{"formula": "TaV2Si6", "sg": "C222", "xc": "r²SCAN", "mean atomic volume [Å3/atom]": 13.2}